1. triclinic SnMn$_{7}$Na$_{32}$O$_{32}$ in P1: r2SCAN+U calculated density 3.00 g/cm^3, ΔE vs. competing phases 29 meV per atom
2. holmium copper sulfide (Ho₅CuS₄) in C2/m: DFT (r2SCAN) calculated density 8.04 g/cm^3, ΔE vs. competing phases 18 meV per atom, DOS(E$_{F}$) 0.41 per eV per atom
3. tetragonal FeThAsN in P4/nmm: BEEF-vdW calculated density 8.72 g/cm^3, ΔE vs. competing phases -71 meV per atom, DOS(E$_{F}$) 0.10 per eV per atom
4. rhombohedral Ir$_{2}$Ac$_{4}$I in R-3m: r2SCAN+D4 calculated density 9.32 g/cm^3, ΔE vs. competing phases 11 meV per atom, DOS(E$_{F}$) 0.56 per eV per atom